GGA-PBEsol predicts that tetragonal Ti<sub>3</sub>Ag<sub>2</sub>Al intermetallic (P4/mmm) has an E<sub>form</sub> of -0.13 eV per atom.